formula	case	method	remark	result
H-passivated Si(100)-2×1 with each dimer atom bonded to one H	acetic acid adsorbed, 1.18 nm² surface unit cell, gas-phase pressure of 10 Pa	transition-state theory on r2SCAN+rVV10	not checked against measurements	log10 of the fractional coverage of physisorbed or chemisorbed intact molecules in equilibrium with the gas at 250 °C, not counting reactions -8.9
bare Mo(110)	MoO2Cl2 adsorbed on a full inhibitor layer of 1,2,4-triazole (bound by triazole → C2H3N3*; 2.6 per nm²), 1.54 nm² cell, gas at 10 Pa	transition-state theory on r2SCAN+rVV10	not checked against measurements; with estimated vibrations	log10 of the fractional coverage of physisorbed or chemisorbed intact molecules in equilibrium with the gas at 400 °C, not counting reactions 0.0
a-TiO2 (4.1 OH/nm²)	MoO2Cl2 adsorbed, 1.46 nm² surface unit cell, gas-phase pressure of 10 Pa	transition-state theory on optB88-vdW//r2SCAN+rVV10	not checked against measurements; one patch of a glass that a learned potential made	log10 of the fractional coverage of physisorbed or chemisorbed intact molecules in equilibrium with the gas at 250 °C, not counting reactions -3.2
a-SiO2 (4.1 OH/nm²)	tricarbonyl(cycloheptatriene)molybdenum adsorbed on a full inhibitor layer of butylphosphonic acid (bound by BuPO3H2 + OH* → PC4H10O3* + H2O; 3.4 per nm²), 1.45 nm² surface unit cell, gas-phase pressure of 10 Pa	transition-state theory on rev-vdW-DF2//r2SCAN+rVV10	not checked against measurements; one patch of a glass that a learned potential made; the slab has a lower form; with estimated vibrations	log10 of the fractional coverage of physisorbed or chemisorbed intact molecules in equilibrium with the gas at 250 °C, not counting reactions -9.4
amorphous Si3N4 with 4.3 NH2 and 4.3 NH per nm²	pyridine adsorbed, 1.16 nm² cell, gas at 10 Pa	transition-state theory on r2SCAN+rVV10	not checked against measurements; one patch of a glass that a learned potential made; the slab has a lower form	log10 of the fractional coverage of physisorbed or chemisorbed intact molecules in equilibrium with the gas at 250 °C, not counting reactions -7.2
OH-terminated a-WO3 (4.1 OH/nm²) as a model for tungsten native oxide	aniline adsorbed, 1.46 nm² surface unit cell, gas-phase pressure of 10 Pa	transition-state theory on optB88-vdW//r2SCAN+rVV10	not checked against measurements; one patch of a glass that a learned potential made	log10 of the fractional coverage of physisorbed or chemisorbed intact molecules in equilibrium with the gas at 250 °C, not counting reactions -2.9
clean (110) surface of tungsten	bis(tert-butylimido)bis(dimethylamido)molybdenum adsorbed on a full inhibitor layer of (dimethylamino)trimethylsilane (bound by SiMe3(NMe2) → SiC5H14N* + ½ H2; 2.0 per nm²), less one molecule per cell,, 1.48 nm² surface unit cell, gas-phase pressure of 10 Pa	transition-state theory on r2SCAN+rVV10	not checked against measurements; the inhibitors move aside, over an unknown barrier; with estimated vibrations	log10 of the fractional coverage of physisorbed or chemisorbed intact molecules in equilibrium with the gas at 250 °C, not counting reactions 0.0
bare Ru(0001)	tricarbonyl(trimethylenemethane)ruthenium adsorbed on a full inhibitor layer of 1,3-dimethylimidazol-2-ylidene (bound by IMe → C5H7N2* + ½ H2; 3.8 per nm²), less one molecule per cell,, 1.57 nm² cell, gas at 10 Pa	transition-state theory on r2SCAN+rVV10	not checked against measurements; the adsorbed precursor has a lower state, perhaps behind a barrier; with estimated vibrations	log10 of the fractional coverage of physisorbed or chemisorbed intact molecules in equilibrium with the gas at 250 °C, not counting reactions -6.1
a-Ta2O5 (4.7 OH/nm²)	MoCl5 adsorbed on a full inhibitor layer of ethanol (bound by EtOH + OH* → C2H5O* + H2O; 4.7 per nm²), 1.27 nm² surface unit cell, gas-phase pressure of 10 Pa	transition-state theory on HSE06-D3(BJ)//r2SCAN+rVV10	not checked against measurements; it binds more strongly between the inhibitors; one patch of a glass that a learned potential made; rates may be too high at low temperature; the slab has a lower form; with estimated vibrations	log10 of the fractional coverage of physisorbed or chemisorbed intact molecules in equilibrium with the gas at 400 °C, not counting reactions -8.6
amorphous Al2O3 with 7.2 OH per nm²	Mo(CO)6 adsorbed on a full inhibitor layer of 1-octanethiol (bound by OctSH + OH* → C8H17S* + H2O; 4.5 per nm²), 1.11 nm² cell, gas at 10 Pa	transition-state theory on rev-vdW-DF2//r2SCAN+rVV10	not checked against measurements; one patch of a glass that a learned potential made; the slab has a lower form; with estimated vibrations	log10 of the fractional coverage of physisorbed or chemisorbed intact molecules in equilibrium with the gas at 250 °C, not counting reactions -9.9
clean (100) surface of copper	HfCl4 adsorbed, 1.01 nm² surface unit cell, gas-phase pressure of 10 Pa	transition-state theory on optB88-vdW//r2SCAN+rVV10	not checked against measurements	log10 of the fractional coverage of physisorbed or chemisorbed intact molecules in equilibrium with the gas at 250 °C, not counting reactions -2.8
hydroxylated monoclinic ZrO2(-111) with 4.5 bridging OH nm⁻²	aniline adsorbed, 1.33 nm² surface unit cell, gas-phase pressure of 10 Pa	transition-state theory on r2SCAN+rVV10	not checked against measurements; includes a rearrangement of the surface	log10 of the fractional coverage of physisorbed or chemisorbed intact molecules in equilibrium with the gas at 250 °C, not counting reactions 0.0
clean (100) surface of TiN	1-octanethiol adsorbed, 1.78 nm² surface unit cell, gas-phase pressure of 10 Pa	transition-state theory on rev-vdW-DF2//r2SCAN+rVV10	not checked against measurements	log10 of the fractional coverage of physisorbed or chemisorbed intact molecules in equilibrium with the gas at 250 °C, not counting reactions -3.2
clean (111) surface of platinum	HfCl4 adsorbed on a full inhibitor layer of acetylacetone (enol) (bound by Hacac → C5H7O2* + ½ H2; 2.4 per nm²), less one molecule per cell,, 1.67 nm² surface unit cell, gas-phase pressure of 10 Pa	transition-state theory on r2SCAN+rVV10	not checked against measurements; with estimated vibrations	log10 of the fractional coverage of physisorbed or chemisorbed intact molecules in equilibrium with the gas at 250 °C, not counting reactions 0.0
a-HfO2 (6.7 OH/nm²)	SiH4 adsorbed, 1.19 nm² surface unit cell, gas-phase pressure of 10 Pa	transition-state theory on r2SCAN+rVV10	not checked against measurements; one patch of a glass that a learned potential made	log10 of the fractional coverage of physisorbed or chemisorbed intact molecules in equilibrium with the gas at 250 °C, not counting reactions -6.9
adsorbate-free Si0.5Ge0.5(100) with p(2×2) dimer buckling	(tert-butyl)phosphine adsorbed, 1.22 nm² surface unit cell, gas-phase pressure of 10 Pa	transition-state theory on rev-vdW-DF2//r2SCAN+rVV10	not checked against measurements; one random arrangement of the alloy	log10 of the fractional coverage of physisorbed or chemisorbed intact molecules in equilibrium with the gas at 250 °C, not counting reactions -0.1
native oxide of molybdenum, modeled as amorphous MoO3 with 4.1 OH per nm²	bis(ethylcyclopentadienyl)ruthenium adsorbed, 1.46 nm² surface unit cell, gas-phase pressure of 10 Pa	transition-state theory on r2SCAN+rVV10	not checked against measurements; an electron probably moves on adsorption; its electronic state is in doubt; one patch of a glass that a learned potential made; the adsorbed molecule is an ion	log10 of the fractional coverage of physisorbed or chemisorbed intact molecules in equilibrium with the gas at 250 °C, not counting reactions -0.1
bare tetragonal W2N(001), of the β-Mo2N type	MoO2Cl2 adsorbed, 1.46 nm² surface unit cell, gas-phase pressure of 10 Pa	transition-state theory on r2SCAN+rVV10	not checked against measurements; the slab has a lower form	log10 of the fractional coverage of physisorbed or chemisorbed intact molecules in equilibrium with the gas at 250 °C, not counting reactions 0.0